Calculated properties

We ran DFT-HSE06 on TiSiC2 [P-4m2] (-2% uniaxial strain along [001]) and found that its theoretical lowest direct bandgap is 1.163 eV.